DFT results

Compound & Functional & Remark & Result \\
\hline
a-SiN$_{0.818}$ (ρ = 2.652 g/cm³) & r2SCAN+rVV10 & a learned potential made the glass & Young's modulus 190.920 GPa; mean coordination 3.503; mean bond length 1.906 Å; formation energy -0.734 eV/atom; pressure -5.159 GPa \\
a-B-N (43 at.% N, balance B, ρ = 2.684 g/cm³) & r2SCAN+rVV10 & a learned potential made the glass & Young's modulus 379.855 GPa; mean coordination 3.620; mean bond length 1.555 Å; formation energy -0.733 eV/atom; pressure 1.297 GPa \\
amorphous C58H42 at 1.698 g/cm³ & r2SCAN+rVV10 & a learned potential made the glass & Young's modulus 92.844 GPa; mean coordination 3.344; mean bond length 1.459 Å; formation energy 0.122 eV/atom; pressure 3.540 GPa \\
a-SiN$_{0.163}$ (ρ = 2.344 g/cm³) & r2SCAN+rVV10 & a learned potential made the glass & Young's modulus 122.926 GPa; mean coordination 3.827; mean bond length 2.236 Å; formation energy 0.009 eV/atom; pressure -1.501 GPa \\
a-C:H (46 at.% H, ρ = 2.159 g/cm³) & r2SCAN+rVV10 & a learned potential made the glass & Young's modulus 240.886 GPa; mean coordination 3.641; mean bond length 1.491 Å; formation energy 0.165 eV/atom; pressure 21.295 GPa \\
a-Si$_{0.13}$B$_{0.675}$N$_{0.195}$:H (23 at.% H, ρ = 2.345 g/cm³) & r2SCAN+rVV10 & a learned potential made the glass & Young's modulus 234.007 GPa; mean coordination 4.904; mean bond length 1.752 Å; formation energy -0.158 eV/atom; pressure 6.613 GPa \\
amorphous C51H35Si14 at 2.189 g/cm³ & r2SCAN+rVV10 & a learned potential made the glass & Young's modulus 156.014 GPa; mean bond length 1.704 Å; formation energy 0.224 eV/atom; pressure 7.706 GPa \\
melt-quenched amorphous silicon-carbon-nitrogen-hydrogen (49 at.% Si, 12 at.% C, 15 at.% N and 24 at.% H, density 2.322 g/cm³) & r2SCAN+rVV10 & a learned potential made the glass & Young's modulus 125.031 GPa; mean bond length 2.026 Å; formation energy -0.148 eV/atom; pressure -0.147 GPa \\